Simulation summary

compound, symmetry, functional, magnetic moment [μB per atom]
RuPd7Pt4, "P-3m1, no. 164", r2SCAN meta-GGA, 0.2
Ni2MnF6, "P-31m, no. 162", r²SCAN+U, 0.1
CrV3O10, "P-4m2, no. 115", r²SCAN+U+rVV10, 0.1
Ta2NbFe8Al, P3m1, r2SCAN meta-GGA, 1.3
V11W2, "R-3m, no. 166", r2SCAN meta-GGA, 0.0
Li6OsO6, "R-3, no. 148", r2SCAN meta-GGA, 0.0
Zr8Co2Pd, C2/m, r2SCAN meta-GGA, 0.0
Ba8Sr6Ir, "R-3, no. 148", r2SCAN meta-GGA, 0.1
Ba2EuO3Br, P4/nmm, r2SCAN meta-GGA, 0.9
TaNi9Sb2, "P4/mmm, no. 123", r2SCAN meta-GGA, 0.0
Co5Ge2, "P6_3cm, no. 185", r2SCAN meta-GGA, 0.9
Eu2GeSe4, "P2_1/m, no. 11", r²SCAN+rVV10, 2.0
HfNi6Ga, "P4/mmm, no. 123", r2SCAN meta-GGA, 0.1
ordered CoTeBr0.5Cl0.5, "Pmm2, no. 25", r²SCAN+rVV10, 0.0
Li5NpSe5, "C2/m, no. 12", r2SCAN meta-GGA, 0.0
Sc12MgIn3, "P4/mmm, no. 123", r2SCAN meta-GGA, 0.5